[DFT-r2SCAN] CrMnSi4 (space group F222): net magnetic moment μ = 0.00 Bohr magnetons per atom